DFT results

At the r2SCAN+rVV10 level, hexagonal Re(0001)/cubic MgAu(111) shows an interfacial work of separation of 2.71 J m⁻², a minimum interfacial distance of 2.79 Å and a ΔΦ (Re relative to MgAu) of 0.87 eV.
According to r2SCAN+rVV10, Ru(0001) deposited on Pt<sub>2</sub>Si(112) has an interfacial work of separation of 3.93 J m⁻², a work of adhesion (lesser of the work of separation and twice the metal surface energy) of 3.93 J m⁻², a Young contact angle θ<sub>Y</sub> of 78 ° and an interfacial distance of 2.06 Å.